Ta3Cu (space group Cmmm), 8 GPa by r2SCAN => electronic DOS in a window of about ±0.2 eV centered on the Fermi energy 0.793 states/eV per atom, avg. Fermi velocity v_F 4.478 10⁵ m/s
BaNbS3 (space group Pm-3m), +1.5% biaxial strain parallel to (001) by MS-PBEl => electronic DOS in a window of about ±0.2 eV centered on the Fermi energy 0.292 states/eV per atom, E_strained − E_unstrained 4.477 meV per atom, mean in-plane normal stress in the tension-positive convention 2.231 GPa
Fe5Ni3 (space group I4/mmm) by SCAN+rVV10 => electronic DOS in a window of about ±0.2 eV centered on the Fermi energy 0.984 states/eV per atom, spin polarization near the Fermi level -71.91 %, max. atomic spin moment m_s 3.015 Bohr magnetons
Co7Sn (space group Fm-3m), with the lattice vectors of Rh7Sn by OFR2 => electronic DOS in a window of about ±0.2 eV centered on the Fermi energy 0.905 states/eV per atom, spin polarization near the Fermi level -52.58 %, max. atomic spin moment m_s 1.880 Bohr magnetons
IrRh6In (space group P4/mmm), +1.5% uniaxial strain along [001] by r²SCAN+SOC => electronic DOS in a window of about ±0.2 eV centered on the Fermi energy 0.872 states/eV per atom, E_strained − E_unstrained 2.525 meV per atom, uniaxial stress σ (positive in tension) 3.664 GPa
Hf4Si2CO (space group P-3m1) by r2SCAN => electronic DOS in a window of about ±0.2 eV centered on the Fermi energy 0.297 states/eV per atom, Hill shear modulus 81.86 GPa, Young's modulus (Voigt–Reuss–Hill average) 211.9 GPa, C11 252.8 GPa, C12 98.76 GPa, C13 148.9 GPa
Mo2Al3 (space group I4/mmm) by LAK => electronic DOS in a window of about ±0.2 eV centered on the Fermi energy 0.429 states/eV per atom
cubic SrVO3 (space group Pm-3m), shear strain of +4.5% between the [110] and [001] directions by rMS-RPBEl => electronic DOS in a window of about ±0.2 eV centered on the Fermi energy 0.299 states/eV per atom, spin polarization near the Fermi level 96.39 %, max. atomic spin moment m_s 1.037 Bohr magnetons, E_strained − E_unstrained 8.315 meV per atom, shearing stress (τ) 5.145 GPa
Sb2AsS2 (space group C2/m), +2.25% biaxial strain parallel to (001) by LDA => electronic DOS in a window of about ±0.2 eV centered on the Fermi energy 0.020 states/eV per atom
Ca2Rh3Zn (space group R-3m), under uniaxial strain of -1% in the [0001] direction by WC => electronic DOS in a window of about ±0.2 eV centered on the Fermi energy 0.861 states/eV per atom
Ag7Pb3 (space group C2/m), 7.5 GPa by r²SCAN+SOC => electronic DOS in a window of about ±0.2 eV centered on the Fermi energy 0.285 states/eV per atom
W3Au (space group Pm-3n) by LDA (VWN) => electronic DOS in a window of about ±0.2 eV centered on the Fermi energy 0.702 states/eV per atom